When P42/nmc tetragonal ZrO2, La on 12.5% of cation sites, compensating O vacancies on 3.12% of O sites (cell and ions relaxed to zero stress, single Zr28La4O62 SQS cell) is calculated with DFT-r2SCAN (remark: the same calculation in r2SCAN+rVV10 missed its lab check; the polar phase is strongly distorted), the E − E_Pca2_1 is -25.3 meV per formula unit. When gaseous HfCl2(NMe2) (name: dichloro(dimethylamido)hafnium) is calculated with r2SCAN-D4//ωB97X-D3(BJ) (remark: not checked against measurements), the ionization energy without geometry relaxation is 7.06 eV, the IP_ad is 6.83 eV, the electron affinity at the fixed neutral geometry is 0.60 eV, the adiabatic electron affinity (AEA) is 0.64 eV and the VDE of the anion is 0.80 eV. When untwisted bilayer WSe2 with stacking sequence AbA-AbA (under 2 GPa of vertical compressive stress, atomic planes lettered upward, capitals mark anions) is calculated with DFT (LDA) (remark: not checked against measurements), the ΔE (ΔH under pressure) vs. AbA BcB stacking is 146.24 meV per unit cell and the perpendicular distance between facing atomic planes of neighbouring layers is 3.528 Å. We ran DFT-PBEsol on substitutional Y (W site) at the 1/2⟨111⟩ dislocation of edge character in W (Im-3m) (b = 1/2⟨111⟩, line direction ⟨112⟩, slip plane (110), defect spacing of 7.7 Å along the line) and found that its Y nearest-neighbour distance at the dislocation core is 2.81 Å, its Löwdin charge on Y at the dislocation core is -0.26 e, its distance from the dislocation core center to the most stable site is 1.7 Å and its ΔV/V (Voronoi) of its most favorable site in the clean core is 16.7 %. We ran r2SCAN+rVV10 on a C atom (in C12H10Mo; bonded to H, 2 C and Mo, and to Ru of the surface) of reacted Mo(C6H6)2 (split into C12H10Mo (on Ru) and 2 × H (on Ru)) on clean Ru(0001) (surface coverage 0.99 nm⁻²) (remark: other products may be lower) and found that its carbon–hydrogen bond length is 1.10 Å, its shortest C-C bond distance is 1.43 Å, its longest C–C bond is 1.47 Å, its carbon–molybdenum bond length is 2.42 Å, its adsorbate–substrate bond distance d(C–Ru) is 2.50 Å and its height h above the top non-H atom of the adsorbate-free slab is 2.4 Å. When a smooth, adsorbate-free (110)-oriented BCC Mo surface (p(1×1) cell) is calculated with PBEsol + Boltzmann transport (remark: the same calculation in r2SCAN missed its lab check), the fraction of drift momentum lost in surface scattering, 1 - p (0 if specular) is 0.106, the surface-scattering contribution to the resistivity–thickness product per surface, thick-film limit, averaged over current directions is 1.08 μΩ cm nm, the resistivity size-effect coefficient per surface, Δρ × t, thick-film limit, transport along [001] is 1.33 μΩ cm nm, the resistivity size-effect coefficient per surface, Δρ × t, thick-film limit, transport along [1-10] is 0.84 μΩ cm nm, the drift-momentum loss fraction 1 − p on electron scattering, as calculated before relaxation (specular = 0) is 0.111 and the thickness-normalised excess resistivity Δρ·d for one surface of a thick film, 100% diffuse scattering is 10.25 μΩ cm nm. We ran B2GP-PLYP-D3(BJ)//ωB97X-D3(BJ) on the gas-phase dissociation ZrCpMe3 → ZrMe3 + Cp (remark: not checked against measurements) and found that its ΔE_diss(0 K) is 4.64 eV. When [Nb(O2)2(OH)(H2O)3]⁰(aq) (distorted dodecahedral, singlet, ligand bound by 4 O; ligand, in any protonation state: peroxide) is calculated with B3LYP-D4/C-PCM with no outer waters, the largest harmonic wavenumber is 3820 cm⁻¹. We ran DD-RSH-CAM on interstitial B in 2H-WS2 (P63/mmc) (remark: a lower state may be missing; a charge may not be stable; this method missed its lab check) and found that its E(+1/0) - E_VBM is 0.38 eV, its E_CBM - E(+1/0) is 1.24 eV, its E(0/-1) - E_VBM is 0.55 eV and its E_CBM - E(0/-1) is 1.07 eV. When the reaction TaCl4(NC4H8)(g) + e⁻ → TaCl4(g) + NC4H8⁻(g) (ligand: pyrrolidino) is calculated with r2SCAN-D4//ωB97X-D3(BJ) (remark: not checked against measurements), the thermodynamic threshold energy at 0 K is 2.78 eV. When MeSO3H adsorbed on bare TiN(100) (non-dissociative adsorption, θ = 0.86 nm⁻²) is calculated with rev-vdW-DF2 (remark: the same calculation in r2SCAN+rVV10 missed its lab check; at best metastable, as a reacted form is lower in r2SCAN+rVV10), the adsorption energy (negative if bound) is -0.81 eV. When a single gas-phase pair of neutral F and V atoms (lowest-energy state found, separate α and β spatial orbitals) is calculated with scalar-relativistic r2SCAN, the expectation value of S² at a separation of 0.9 Å is 2.02, the expectation value of S² at a separation of 1 Å is 2.03, the expectation value of S² at a separation of 1.1 Å is 2.04, the expectation value of S² at a separation of 1.2 Å is 2.06, the expectation value of S² at a separation of 1.3 Å is 6.01 and the expectation value of S² at a separation of 1.4 Å is 6.01. We ran RPBE//rev-vdW-DF2 on the reaction Ti(CH3)2Cp2* → Ti(cyclo[CCHCHCHCH])(CH3)2(Cp)* + H* on Si-terminated C49-TiSi2(021) (axes a < c < b) (remark: this method puts whole depositions too far uphill) and found that its reaction energy at infinite separation of the adsorbed species is 0.24 eV. We ran scalar-relativistic r2SCAN on a single gas-phase pair of neutral O and Xe atoms (most stable electronic state found) and found that its highest occupied molecular orbital (HOMO) energy at r = 0.5 Å is -3.74 eV, its highest occupied molecular orbital (HOMO) energy at r = 0.6 Å is -3.43 eV, its highest occupied molecular orbital (HOMO) energy at r = 0.7 Å is -2.62 eV, its highest occupied molecular orbital (HOMO) energy at r = 0.8 Å is -4.50 eV, its highest occupied molecular orbital (HOMO) energy at r = 0.9 Å is -5.90 eV and its highest occupied molecular orbital (HOMO) energy at r = 1 Å is -5.67 eV. We ran ωB97M-V//ωB97X-D3(BJ) on dissociative ionization of gaseous In(SiCl3)Cl2 to InCl2⁺ + SiCl3 + 2e⁻ by electron impact (remark: not checked against measurements) and found that its thermodynamic threshold energy at 0 K is 10.66 eV. When Sn replacing Al (Sn_Al) in alpha-Al2O3 (R-3c) (charge 0, spin 1/2, about C3 symmetry, nucleus: O with 4 Al at 1.82 to 2.00 Å, 4.21 Å from the atom with the most spin, mean of 3 alike) is calculated with PBEsol on HSE06 geometries (remark: this charge is never the stable one), the a_iso(¹⁷O) is -9.19 MHz, the anisotropic ¹⁷O hyperfine coupling constant b (A∥ = a + 2b) is -1.03 MHz and the spin-up minus spin-down electron count in the atom's Voronoi cell is 0.007 electrons.